Relaxed structures from a DFT study of these cases:
- a 2-atom Nb cluster on Mo(110)
- a single Nb adatom on Mo(110)
- a 3-atom Nb cluster on Mo(110)
- a 4-atom Nb cluster on Mo(110)
- a 5-atom Nb cluster on Mo(110)
- a 6-atom Nb cluster on Mo(110)

They can include metastable forms and reference structures, such as a clean host or a free molecule. Learned potentials proposed many of the starting structures, and made any amorphous part.

A slab (Mo96Nb5), relaxed in r2SCAN+rVV10 with the first 48 atoms held:
101
Lattice="10.8887 -7.6995 0 7.2591 10.266 0 0 0 25.2" pbc="T T F"
Mo 7.259 -5.133 2
Mo 9.981 -5.133 2
Mo 3.63 -2.566 2
Mo 6.352 -2.566 2
Mo 9.074 -2.566 2
Mo 11.796 -2.566 2
Mo 0 0 2
Mo 2.722 0 2
Mo 5.444 0 2
Mo 8.166 0 2
Mo 10.889 0 2
Mo 13.611 0 2
Mo 1.815 2.566 2
Mo 4.537 2.566 2
Mo 7.259 2.566 2
Mo 9.981 2.566 2
Mo 12.704 2.566 2
Mo 15.426 2.566 2
Mo 3.63 5.133 2
Mo 6.352 5.133 2
Mo 9.074 5.133 2
Mo 11.796 5.133 2
Mo 5.444 7.7 2
Mo 8.166 7.7 2
Mo 9.074 -6.416 4.223
Mo 5.444 -3.85 4.223
Mo 8.166 -3.85 4.223
Mo 10.889 -3.85 4.223
Mo 1.815 -1.283 4.223
Mo 4.537 -1.283 4.223
Mo 7.259 -1.283 4.223
Mo 9.981 -1.283 4.223
Mo 12.704 -1.283 4.223
Mo 0.907 1.283 4.223
Mo 3.63 1.283 4.223
Mo 6.352 1.283 4.223
Mo 9.074 1.283 4.223
Mo 11.796 1.283 4.223
Mo 14.518 1.283 4.223
Mo 2.722 3.85 4.223
Mo 5.444 3.85 4.223
Mo 8.166 3.85 4.223
Mo 10.889 3.85 4.223
Mo 13.611 3.85 4.223
Mo 4.537 6.416 4.223
Mo 7.259 6.416 4.223
Mo 9.981 6.416 4.223
Mo 6.352 8.983 4.223
Mo 10.89 -7.689 6.442
Mo 7.266 -5.137 6.444
Mo 12.702 -5.13 6.45
Mo 6.353 -2.561 6.441
Mo 9.081 -2.551 6.448
Mo 14.512 -2.565 6.449
Mo 2.736 0.024 6.442
Mo 5.463 0.019 6.446
Mo 16.325 -0.008 6.445
Mo 6.337 5.122 6.436
Mo 11.794 5.126 6.434
Mo 8.165 7.704 6.436
Mo 10.88 7.703 6.437
Mo 9.989 -5.128 6.454
Mo 11.801 -2.567 6.452
Mo 8.176 0.01 6.451
Mo 10.899 -0.009 6.469
Mo 13.616 -0.002 6.451
Mo 12.69 2.545 6.45
Mo 4.53 2.575 6.462
Mo 7.258 2.565 6.472
Mo 9.972 2.555 6.451
Mo 15.431 2.555 6.46
Mo 9.06 5.106 6.456
Mo 9.142 -6.458 8.622
Mo 11.764 -6.405 8.637
Mo 10.906 -3.864 8.594
Mo 13.612 -3.83 8.595
Mo 7.26 -1.292 8.606
Mo 9.985 -1.318 8.59
Mo 12.722 -1.296 8.591
Mo 15.408 -1.258 8.598
Mo 1.775 -1.215 8.636
Mo 3.608 1.299 8.588
Mo 6.326 1.279 8.585
Mo 9.076 1.275 8.572
Mo 11.823 1.273 8.589
Mo 14.558 1.277 8.615
Mo 8.171 3.842 8.611
Mo 10.9 3.838 8.614
Mo 5.439 3.893 8.57
Mo 7.285 6.424 8.621
Mo 12.689 6.411 8.647
Mo 8.157 -3.873 8.693
Mo 4.511 -1.259 8.673
Mo 17.24 1.291 8.683
Mo 13.627 3.839 8.684
Mo 9.978 6.414 8.7
Nb 8.136 7.676 10.59
Nb 6.333 -2.581 10.691
Nb 3.576 -2.474 10.727
Nb 11.816 5.136 10.71
Nb 14.527 5.092 10.683

A slab (Mo96Nb5), relaxed in r2SCAN+rVV10 with the first 48 atoms held:
101
Lattice="10.8887 -7.6995 0 7.2591 10.266 0 0 0 25.2" pbc="T T F"
Mo 7.259 -5.133 2
Mo 9.981 -5.133 2
Mo 3.63 -2.566 2
Mo 6.352 -2.566 2
Mo 9.074 -2.566 2
Mo 11.796 -2.566 2
Mo 0 0 2
Mo 2.722 0 2
Mo 5.444 0 2
Mo 8.166 0 2
Mo 10.889 0 2
Mo 13.611 0 2
Mo 1.815 2.566 2
Mo 4.537 2.566 2
Mo 7.259 2.566 2
Mo 9.981 2.566 2
Mo 12.704 2.566 2
Mo 15.426 2.566 2
Mo 3.63 5.133 2
Mo 6.352 5.133 2
Mo 9.074 5.133 2
Mo 11.796 5.133 2
Mo 5.444 7.7 2
Mo 8.166 7.7 2
Mo 9.074 -6.416 4.223
Mo 5.444 -3.85 4.223
Mo 8.166 -3.85 4.223
Mo 10.889 -3.85 4.223
Mo 1.815 -1.283 4.223
Mo 4.537 -1.283 4.223
Mo 7.259 -1.283 4.223
Mo 9.981 -1.283 4.223
Mo 12.704 -1.283 4.223
Mo 0.907 1.283 4.223
Mo 3.63 1.283 4.223
Mo 6.352 1.283 4.223
Mo 9.074 1.283 4.223
Mo 11.796 1.283 4.223
Mo 14.518 1.283 4.223
Mo 2.722 3.85 4.223
Mo 5.444 3.85 4.223
Mo 8.166 3.85 4.223
Mo 10.889 3.85 4.223
Mo 13.611 3.85 4.223
Mo 4.537 6.416 4.223
Mo 7.259 6.416 4.223
Mo 9.981 6.416 4.223
Mo 6.352 8.983 4.223
Mo 6.349 -2.57 6.436
Mo 9.093 -2.559 6.437
Mo 5.445 0.02 6.437
Mo 8.182 0.023 6.427
Mo 9.965 2.544 6.426
Mo 12.703 2.546 6.437
Mo 1.812 2.562 6.448
Mo 3.63 5.133 6.442
Mo 9.055 5.125 6.437
Mo 11.798 5.136 6.435
Mo 5.448 7.704 6.448
Mo 7.252 -5.128 6.463
Mo 9.986 -5.125 6.457
Mo 3.636 -2.571 6.463
Mo 11.805 -2.573 6.452
Mo 0 0 6.467
Mo 2.728 0.007 6.457
Mo 10.906 -0.012 6.465
Mo 13.62 -0.006 6.452
Mo 4.528 2.573 6.452
Mo 7.242 2.579 6.465
Mo 15.42 2.56 6.457
Mo 6.342 5.14 6.452
Mo 8.162 7.692 6.457
Mo 7.294 -1.234 8.509
Mo 10.854 3.801 8.508
Mo 10.895 -3.881 8.616
Mo 10.02 -1.307 8.578
Mo 12.722 -1.297 8.595
Mo 0.899 1.271 8.622
Mo 3.598 1.279 8.616
Mo 6.316 1.312 8.578
Mo 9.074 1.283 8.553
Mo 11.831 1.255 8.578
Mo 14.55 1.288 8.616
Mo 2.722 3.849 8.584
Mo 5.425 3.863 8.595
Mo 8.128 3.874 8.578
Mo 4.537 6.417 8.584
Mo 7.253 6.448 8.616
Mo 6.36 8.995 8.622
Mo 9.089 -6.427 8.658
Mo 8.183 -3.843 8.695
Mo 1.799 -1.272 8.658
Mo 4.538 -1.265 8.695
Mo 13.61 3.832 8.695
Mo 9.964 6.41 8.695
Mo 5.444 -3.85 8.787
Nb 7.362 -5.205 10.73
Nb 3.528 -2.494 10.731
Nb 6.637 -2.164 10.653
Nb 11.512 4.731 10.652
Nb 5.445 -3.849 11.917

A slab (Mo96Nb5), relaxed in RPBE with the first 48 atoms held:
101
Lattice="10.9981 -7.7769 0 7.3321 10.3691 0 0 0 25.4533" pbc="T T F"
Mo 7.332 -5.185 2.02
Mo 10.081 -5.185 2.02
Mo 3.667 -2.592 2.02
Mo 6.416 -2.592 2.02
Mo 9.165 -2.592 2.02
Mo 11.915 -2.592 2.02
Mo 0 0 2.02
Mo 2.749 0 2.02
Mo 5.499 0 2.02
Mo 8.248 0 2.02
Mo 10.998 0 2.02
Mo 13.748 0 2.02
Mo 1.833 2.592 2.02
Mo 4.583 2.592 2.02
Mo 7.332 2.592 2.02
Mo 10.081 2.592 2.02
Mo 12.832 2.592 2.02
Mo 15.581 2.592 2.02
Mo 3.667 5.185 2.02
Mo 6.416 5.185 2.02
Mo 9.165 5.185 2.02
Mo 11.915 5.185 2.02
Mo 5.499 7.777 2.02
Mo 8.248 7.777 2.02
Mo 9.165 -6.481 4.265
Mo 5.499 -3.889 4.265
Mo 8.248 -3.889 4.265
Mo 10.998 -3.889 4.265
Mo 1.833 -1.296 4.265
Mo 4.583 -1.296 4.265
Mo 7.332 -1.296 4.265
Mo 10.081 -1.296 4.265
Mo 12.832 -1.296 4.265
Mo 0.916 1.296 4.265
Mo 3.667 1.296 4.265
Mo 6.416 1.296 4.265
Mo 9.165 1.296 4.265
Mo 11.915 1.296 4.265
Mo 14.664 1.296 4.265
Mo 2.749 3.889 4.265
Mo 5.499 3.889 4.265
Mo 8.248 3.889 4.265
Mo 10.998 3.889 4.265
Mo 13.748 3.889 4.265
Mo 4.583 6.48 4.265
Mo 7.332 6.48 4.265
Mo 10.081 6.48 4.265
Mo 6.416 9.073 4.265
Mo 7.338 -5.178 6.499
Mo 10.093 -5.167 6.524
Mo 3.667 -2.59 6.522
Mo 6.431 -2.575 6.507
Mo 9.171 -2.575 6.518
Mo 11.915 -2.615 6.515
Mo 0.014 0.006 6.521
Mo 2.749 -0.003 6.509
Mo 5.495 0.004 6.519
Mo 8.239 0.008 6.531
Mo 10.988 -0.024 6.516
Mo 13.738 -0.005 6.49
Mo 1.838 2.587 6.519
Mo 4.583 2.594 6.51
Mo 7.328 2.594 6.519
Mo 10.076 2.569 6.516
Mo 12.821 2.59 6.497
Mo 15.594 2.61 6.481
Mo 3.66 5.172 6.514
Mo 6.41 5.191 6.52
Mo 9.155 5.178 6.524
Mo 11.91 5.18 6.513
Mo 5.507 7.777 6.515
Mo 8.25 7.773 6.51
Mo 9.198 -6.496 8.747
Mo 8.233 -3.903 8.687
Mo 11.025 -3.898 8.653
Mo 1.843 -1.297 8.692
Mo 4.56 -1.297 8.677
Mo 7.29 -1.293 8.666
Mo 10.059 -1.295 8.652
Mo 12.832 -1.287 8.693
Mo 0.924 1.277 8.685
Mo 3.678 1.301 8.662
Mo 6.393 1.307 8.672
Mo 9.146 1.329 8.67
Mo 14.709 1.311 8.704
Mo 2.783 3.882 8.68
Mo 5.497 3.892 8.675
Mo 8.237 3.899 8.682
Mo 13.751 3.881 8.737
Mo 7.332 6.479 8.708
Mo 10.015 6.511 8.706
Mo 6.49 9.03 8.709
Mo 15.571 -1.307 8.754
Mo 11.914 1.279 8.754
Mo 10.983 3.9 8.765
Mo 12.813 6.481 8.771
Nb 13.897 -0.033 10.705
Nb 7.339 -5.17 10.799
Nb 15.61 2.518 10.806
Nb 11.927 5.214 10.784
Nb 12.845 2.599 10.869

A slab (Mo96Nb5), relaxed in PBEsol with the first 48 atoms held:
101
Lattice="10.8412 -7.6659 0 7.2275 10.2212 0 0 0 25.0901" pbc="T T F"
Mo 7.227 -5.111 1.991
Mo 9.938 -5.111 1.991
Mo 3.614 -2.555 1.991
Mo 6.324 -2.555 1.991
Mo 9.034 -2.555 1.991
Mo 11.745 -2.555 1.991
Mo 0 0 1.991
Mo 2.71 0 1.991
Mo 5.42 0 1.991
Mo 8.13 0 1.991
Mo 10.841 0 1.991
Mo 13.552 0 1.991
Mo 1.807 2.555 1.991
Mo 4.517 2.555 1.991
Mo 7.227 2.555 1.991
Mo 9.937 2.555 1.991
Mo 12.649 2.555 1.991
Mo 15.359 2.555 1.991
Mo 3.614 5.111 1.991
Mo 6.324 5.111 1.991
Mo 9.035 5.111 1.991
Mo 11.745 5.111 1.991
Mo 5.42 7.666 1.991
Mo 8.13 7.666 1.991
Mo 9.034 -6.388 4.205
Mo 5.42 -3.833 4.205
Mo 8.13 -3.833 4.205
Mo 10.841 -3.833 4.205
Mo 1.807 -1.277 4.205
Mo 4.517 -1.277 4.205
Mo 7.227 -1.278 4.205
Mo 9.938 -1.278 4.205
Mo 12.649 -1.277 4.205
Mo 0.903 1.277 4.205
Mo 3.614 1.277 4.205
Mo 6.324 1.277 4.205
Mo 9.034 1.277 4.205
Mo 11.745 1.277 4.205
Mo 14.455 1.277 4.205
Mo 2.71 3.833 4.205
Mo 5.42 3.833 4.205
Mo 8.13 3.833 4.205
Mo 10.841 3.833 4.205
Mo 13.552 3.833 4.205
Mo 4.517 6.388 4.205
Mo 7.227 6.388 4.205
Mo 9.938 6.388 4.205
Mo 6.324 8.944 4.205
Mo 7.232 -5.106 6.402
Mo 9.949 -5.097 6.429
Mo 3.613 -2.553 6.425
Mo 11.746 -2.575 6.422
Mo 6.336 -2.542 6.413
Mo 9.038 -2.541 6.424
Mo 0.015 0.004 6.424
Mo 2.71 -0.003 6.413
Mo 5.416 0.003 6.422
Mo 8.121 0.008 6.435
Mo 10.831 -0.02 6.421
Mo 13.544 -0.004 6.395
Mo 9.932 2.536 6.421
Mo 1.812 2.55 6.424
Mo 4.518 2.557 6.414
Mo 7.224 2.557 6.422
Mo 12.637 2.555 6.4
Mo 15.374 2.57 6.386
Mo 3.609 5.1 6.419
Mo 6.32 5.116 6.424
Mo 9.023 5.106 6.427
Mo 11.736 5.109 6.416
Mo 5.431 7.664 6.418
Mo 8.133 7.662 6.416
Mo 10.87 -3.841 8.535
Mo 7.186 -1.272 8.547
Mo 9.911 -1.277 8.535
Mo 3.625 1.284 8.539
Mo 9.074 -6.399 8.615
Mo 8.118 -3.843 8.563
Mo 1.82 -1.275 8.569
Mo 4.497 -1.276 8.555
Mo 12.646 -1.273 8.569
Mo 0.915 1.261 8.565
Mo 6.303 1.288 8.551
Mo 9.009 1.307 8.551
Mo 11.739 1.256 8.622
Mo 14.501 1.294 8.562
Mo 2.742 3.827 8.561
Mo 5.417 3.833 8.552
Mo 8.116 3.843 8.56
Mo 10.82 3.842 8.63
Mo 13.554 3.825 8.593
Mo 4.51 6.377 8.626
Mo 7.227 6.383 8.585
Mo 9.874 6.419 8.583
Mo 12.632 6.393 8.637
Mo 6.4 8.899 8.586
Nb 13.692 -0.022 10.542
Nb 7.235 -5.102 10.633
Nb 15.385 2.489 10.638
Nb 11.765 5.129 10.62
Nb 12.662 2.558 10.701

A slab (Mo96Nb5), relaxed in RPBE with the first 48 atoms held:
101
Lattice="10.9981 -7.7769 0 7.3321 10.3691 0 0 0 25.4533" pbc="T T F"
Mo 7.332 -5.185 2.02
Mo 10.081 -5.185 2.02
Mo 3.667 -2.592 2.02
Mo 6.416 -2.592 2.02
Mo 9.165 -2.592 2.02
Mo 11.915 -2.592 2.02
Mo 0 0 2.02
Mo 2.749 0 2.02
Mo 5.499 0 2.02
Mo 8.248 0 2.02
Mo 10.998 0 2.02
Mo 13.748 0 2.02
Mo 1.833 2.592 2.02
Mo 4.583 2.592 2.02
Mo 7.332 2.592 2.02
Mo 10.081 2.592 2.02
Mo 12.832 2.592 2.02
Mo 15.581 2.592 2.02
Mo 3.667 5.185 2.02
Mo 6.416 5.185 2.02
Mo 9.165 5.185 2.02
Mo 11.915 5.185 2.02
Mo 5.499 7.777 2.02
Mo 8.248 7.777 2.02
Mo 9.165 -6.481 4.265
Mo 5.499 -3.889 4.265
Mo 8.248 -3.889 4.265
Mo 10.998 -3.889 4.265
Mo 1.833 -1.296 4.265
Mo 4.583 -1.296 4.265
Mo 7.332 -1.296 4.265
Mo 10.081 -1.296 4.265
Mo 12.832 -1.296 4.265
Mo 0.916 1.296 4.265
Mo 3.667 1.296 4.265
Mo 6.416 1.296 4.265
Mo 9.165 1.296 4.265
Mo 11.915 1.296 4.265
Mo 14.664 1.296 4.265
Mo 2.749 3.889 4.265
Mo 5.499 3.889 4.265
Mo 8.248 3.889 4.265
Mo 10.998 3.889 4.265
Mo 13.748 3.889 4.265
Mo 4.583 6.48 4.265
Mo 7.332 6.48 4.265
Mo 10.081 6.48 4.265
Mo 6.416 9.073 4.265
Mo 7.322 -5.178 6.533
Mo 10.082 -5.176 6.525
Mo 3.676 -2.599 6.533
Mo 6.414 -2.595 6.502
Mo 9.183 -2.584 6.501
Mo 11.923 -2.6 6.517
Mo 0 0 6.534
Mo 2.757 0.004 6.525
Mo 5.501 0.019 6.501
Mo 8.265 0.024 6.487
Mo 11.016 -0.013 6.527
Mo 13.758 -0.006 6.517
Mo 1.828 2.586 6.513
Mo 4.573 2.598 6.517
Mo 7.314 2.605 6.527
Mo 10.065 2.569 6.487
Mo 12.829 2.573 6.501
Mo 15.573 2.589 6.525
Mo 3.666 5.184 6.507
Mo 6.407 5.192 6.517
Mo 9.147 5.176 6.501
Mo 11.916 5.187 6.501
Mo 5.504 7.783 6.514
Mo 8.248 7.768 6.525
Mo 7.366 -1.248 8.589
Mo 9.166 1.297 8.621
Mo 10.964 3.84 8.588
Mo 9.18 -6.492 8.739
Mo 11.002 -3.916 8.693
Mo 1.818 -1.286 8.739
Mo 10.118 -1.322 8.653
Mo 12.85 -1.309 8.672
Mo 0.908 1.285 8.698
Mo 3.638 1.291 8.693
Mo 6.379 1.322 8.653
Mo 11.951 1.27 8.652
Mo 14.692 1.301 8.693
Mo 2.75 3.889 8.663
Mo 5.48 3.902 8.672
Mo 8.212 3.914 8.653
Mo 4.582 6.48 8.663
Mo 7.328 6.509 8.693
Mo 6.424 9.085 8.698
Mo 8.262 -3.882 8.788
Mo 4.584 -1.282 8.788
Mo 13.746 3.874 8.788
Mo 10.068 6.474 8.787
Mo 5.499 -3.889 8.89
Nb 7.423 -5.25 10.844
Nb 3.574 -2.528 10.844
Nb 6.695 -2.196 10.76
Nb 11.632 4.786 10.76
Nb 12.83 6.479 12.067

A slab (Mo96Nb5), relaxed in PBEsol with the first 48 atoms held:
101
Lattice="10.8412 -7.6659 0 7.2275 10.2212 0 0 0 25.0901" pbc="T T F"
Mo 7.227 -5.111 1.991
Mo 9.938 -5.111 1.991
Mo 3.614 -2.555 1.991
Mo 6.324 -2.555 1.991
Mo 9.034 -2.555 1.991
Mo 11.745 -2.555 1.991
Mo 0 0 1.991
Mo 2.71 0 1.991
Mo 5.42 0 1.991
Mo 8.13 0 1.991
Mo 10.841 0 1.991
Mo 13.552 0 1.991
Mo 1.807 2.555 1.991
Mo 4.517 2.555 1.991
Mo 7.227 2.555 1.991
Mo 9.937 2.555 1.991
Mo 12.649 2.555 1.991
Mo 15.359 2.555 1.991
Mo 3.614 5.111 1.991
Mo 6.324 5.111 1.991
Mo 9.035 5.111 1.991
Mo 11.745 5.111 1.991
Mo 5.42 7.666 1.991
Mo 8.13 7.666 1.991
Mo 9.034 -6.388 4.205
Mo 5.42 -3.833 4.205
Mo 8.13 -3.833 4.205
Mo 10.841 -3.833 4.205
Mo 1.807 -1.277 4.205
Mo 4.517 -1.277 4.205
Mo 7.227 -1.278 4.205
Mo 9.938 -1.278 4.205
Mo 12.649 -1.277 4.205
Mo 0.903 1.277 4.205
Mo 3.614 1.277 4.205
Mo 6.324 1.277 4.205
Mo 9.034 1.277 4.205
Mo 11.745 1.277 4.205
Mo 14.455 1.277 4.205
Mo 2.71 3.833 4.205
Mo 5.42 3.833 4.205
Mo 8.13 3.833 4.205
Mo 10.841 3.833 4.205
Mo 13.552 3.833 4.205
Mo 4.517 6.388 4.205
Mo 7.227 6.388 4.205
Mo 9.938 6.388 4.205
Mo 6.324 8.944 4.205
Mo 7.221 -5.106 6.437
Mo 9.939 -5.105 6.428
Mo 3.62 -2.56 6.437
Mo 6.321 -2.56 6.406
Mo 9.05 -2.551 6.407
Mo 11.752 -2.563 6.421
Mo 0 0 6.438
Mo 2.715 0.003 6.428
Mo 5.419 0.016 6.407
Mo 8.147 0.022 6.392
Mo 10.859 -0.013 6.43
Mo 13.562 -0.005 6.421
Mo 1.802 2.548 6.417
Mo 9.922 2.533 6.391
Mo 12.649 2.539 6.407
Mo 4.507 2.56 6.421
Mo 7.21 2.568 6.43
Mo 15.353 2.552 6.428
Mo 3.614 5.111 6.41
Mo 6.316 5.119 6.421
Mo 9.019 5.107 6.407
Mo 11.748 5.115 6.406
Mo 5.426 7.673 6.418
Mo 8.129 7.66 6.428
Mo 9.978 -1.301 8.534
Mo 7.267 -1.222 8.461
Mo 11.78 1.247 8.534
Mo 6.289 1.308 8.534
Mo 9.034 1.278 8.503
Mo 2.712 3.835 8.54
Mo 10.802 3.777 8.461
Mo 8.09 3.856 8.534
Mo 4.516 6.386 8.54
Mo 9.052 -6.4 8.616
Mo 10.848 -3.859 8.572
Mo 1.79 -1.266 8.617
Mo 12.666 -1.29 8.552
Mo 0.898 1.27 8.575
Mo 3.587 1.275 8.572
Mo 14.482 1.28 8.572
Mo 5.403 3.846 8.552
Mo 7.221 6.414 8.572
Mo 6.33 8.952 8.575
Mo 5.42 -3.833 8.748
Mo 8.149 -3.822 8.653
Mo 4.522 -1.256 8.652
Mo 13.547 3.812 8.653
Mo 9.919 6.377 8.652
Nb 6.603 -2.16 10.593
Nb 11.465 4.715 10.593
Nb 7.316 -5.173 10.676
Nb 3.526 -2.493 10.676
Nb 5.421 -3.833 11.868

A slab (Mo96Nb6), relaxed in r2SCAN+rVV10 with the first 48 atoms held:
102
Lattice="10.8887 -7.6995 0 7.2591 10.266 0 0 0 25.2" pbc="T T F"
Mo 7.259 -5.133 2
Mo 9.981 -5.133 2
Mo 3.63 -2.566 2
Mo 6.352 -2.566 2
Mo 9.074 -2.566 2
Mo 11.796 -2.566 2
Mo 0 0 2
Mo 2.722 0 2
Mo 5.444 0 2
Mo 8.166 0 2
Mo 10.889 0 2
Mo 13.611 0 2
Mo 1.815 2.566 2
Mo 4.537 2.566 2
Mo 7.259 2.566 2
Mo 9.981 2.566 2
Mo 12.704 2.566 2
Mo 15.426 2.566 2
Mo 3.63 5.133 2
Mo 6.352 5.133 2
Mo 9.074 5.133 2
Mo 11.796 5.133 2
Mo 5.444 7.7 2
Mo 8.166 7.7 2
Mo 9.074 -6.416 4.223
Mo 5.444 -3.85 4.223
Mo 8.166 -3.85 4.223
Mo 10.889 -3.85 4.223
Mo 1.815 -1.283 4.223
Mo 4.537 -1.283 4.223
Mo 7.259 -1.283 4.223
Mo 9.981 -1.283 4.223
Mo 12.704 -1.283 4.223
Mo 0.907 1.283 4.223
Mo 3.63 1.283 4.223
Mo 6.352 1.283 4.223
Mo 9.074 1.283 4.223
Mo 11.796 1.283 4.223
Mo 14.518 1.283 4.223
Mo 2.722 3.85 4.223
Mo 5.444 3.85 4.223
Mo 8.166 3.85 4.223
Mo 10.889 3.85 4.223
Mo 13.611 3.85 4.223
Mo 4.537 6.416 4.223
Mo 7.259 6.416 4.223
Mo 9.981 6.416 4.223
Mo 6.352 8.983 4.223
Mo 9.977 -5.131 6.445
Mo 3.634 -2.569 6.445
Mo 6.362 -2.563 6.449
Mo 11.809 -2.549 6.443
Mo 2.736 0.006 6.433
Mo 5.46 0.018 6.446
Mo 8.168 -0.001 6.449
Mo 15.411 2.549 6.446
Mo 1.824 2.568 6.435
Mo 12.702 2.567 6.449
Mo 18.134 2.561 6.433
Mo 9.061 5.116 6.442
Mo 14.508 5.13 6.449
Mo 8.157 7.698 6.435
Mo 9.076 -2.563 6.453
Mo 14.524 -2.55 6.457
Mo 10.885 0.005 6.451
Mo 13.6 0.009 6.466
Mo 4.548 2.587 6.455
Mo 7.27 2.557 6.466
Mo 9.986 2.561 6.451
Mo 6.346 5.116 6.457
Mo 11.793 5.129 6.453
Mo 5.433 7.679 6.456
Mo 5.497 -3.879 8.643
Mo 13.601 -3.852 8.601
Mo 8.114 -3.821 8.643
Mo 1.813 -1.266 8.647
Mo 7.276 -1.299 8.616
Mo 9.953 -1.281 8.598
Mo 12.663 -1.276 8.592
Mo 15.405 -1.279 8.582
Mo 0.909 1.266 8.647
Mo 6.364 1.258 8.6
Mo 9.093 1.286 8.595
Mo 11.777 1.281 8.596
Mo 14.505 1.308 8.6
Mo 5.465 3.845 8.582
Mo 8.208 3.843 8.591
Mo 10.917 3.847 8.598
Mo 13.593 3.865 8.616
Mo 7.269 6.418 8.601
Mo 9.044 -6.393 8.664
Mo 10.883 -3.85 8.683
Mo 4.566 -1.307 8.664
Mo 3.673 1.278 8.662
Mo 17.197 1.288 8.662
Mo 9.987 6.417 8.683
Nb 9.983 -5.095 10.676
Nb 1.837 2.588 10.682
Nb 8.144 7.678 10.681
Nb 10.888 7.661 10.676
Nb 10.839 -7.652 10.771
Nb 2.772 -0.047 10.771

A slab (Mo96Nb6), relaxed in r2SCAN+rVV10 with the first 48 atoms held:
102
Lattice="10.8887 -7.6995 0 7.2591 10.266 0 0 0 25.2" pbc="T T F"
Mo 7.259 -5.133 2
Mo 9.981 -5.133 2
Mo 3.63 -2.566 2
Mo 6.352 -2.566 2
Mo 9.074 -2.566 2
Mo 11.796 -2.566 2
Mo 0 0 2
Mo 2.722 0 2
Mo 5.444 0 2
Mo 8.166 0 2
Mo 10.889 0 2
Mo 13.611 0 2
Mo 1.815 2.566 2
Mo 4.537 2.566 2
Mo 7.259 2.566 2
Mo 9.981 2.566 2
Mo 12.704 2.566 2
Mo 15.426 2.566 2
Mo 3.63 5.133 2
Mo 6.352 5.133 2
Mo 9.074 5.133 2
Mo 11.796 5.133 2
Mo 5.444 7.7 2
Mo 8.166 7.7 2
Mo 9.074 -6.416 4.223
Mo 5.444 -3.85 4.223
Mo 8.166 -3.85 4.223
Mo 10.889 -3.85 4.223
Mo 1.815 -1.283 4.223
Mo 4.537 -1.283 4.223
Mo 7.259 -1.283 4.223
Mo 9.981 -1.283 4.223
Mo 12.704 -1.283 4.223
Mo 0.907 1.283 4.223
Mo 3.63 1.283 4.223
Mo 6.352 1.283 4.223
Mo 9.074 1.283 4.223
Mo 11.796 1.283 4.223
Mo 14.518 1.283 4.223
Mo 2.722 3.85 4.223
Mo 5.444 3.85 4.223
Mo 8.166 3.85 4.223
Mo 10.889 3.85 4.223
Mo 13.611 3.85 4.223
Mo 4.537 6.416 4.223
Mo 7.259 6.416 4.223
Mo 9.981 6.416 4.223
Mo 6.352 8.983 4.223
Mo 9.968 -5.134 6.438
Mo 6.355 -2.58 6.438
Mo 9.072 -2.569 6.428
Mo 11.806 -2.544 6.428
Mo 5.435 0.02 6.437
Mo 8.184 0.017 6.429
Mo 10.911 0.032 6.421
Mo 1.837 2.564 6.437
Mo 12.698 2.558 6.45
Mo 6.348 5.128 6.447
Mo 8.164 7.696 6.449
Mo 7.264 -5.126 6.466
Mo 2.718 -0.006 6.453
Mo 13.63 -0.004 6.469
Mo 4.533 2.56 6.452
Mo 7.255 2.572 6.461
Mo 9.971 2.583 6.469
Mo 15.42 2.558 6.453
Mo 3.636 5.131 6.462
Mo 9.069 5.131 6.453
Mo 11.79 5.125 6.453
Mo 5.445 7.694 6.452
Mo 10.873 7.686 6.45
Mo 7.252 10.247 6.45
Mo 10.931 -3.901 8.575
Mo 4.465 -1.272 8.627
Mo 7.197 -1.261 8.576
Mo 12.737 -1.309 8.628
Mo 10.048 -1.189 8.6
Mo 0.942 1.22 8.627
Mo 3.62 1.269 8.627
Mo 6.342 1.281 8.636
Mo 9.039 1.305 8.628
Mo 11.802 1.292 8.566
Mo 14.539 1.25 8.592
Mo 2.723 3.84 8.636
Mo 5.439 3.841 8.585
Mo 8.152 3.847 8.612
Mo 10.851 3.858 8.592
Mo 13.615 3.855 8.59
Mo 4.539 6.401 8.613
Mo 7.251 6.405 8.583
Mo 9.97 6.431 8.607
Mo 6.37 8.977 8.607
Mo 9.065 8.971 8.626
Mo 16.344 3.834 8.674
Mo 12.685 6.421 8.674
Mo 8.223 -3.77 8.806
Nb 10.167 -5.248 10.69
Nb 10.832 -2.531 10.744
Nb 6.181 -2.431 10.69
Nb 8.522 -0.897 10.744
Nb 14.461 5.052 10.706
Nb 8.507 -3.368 11.869
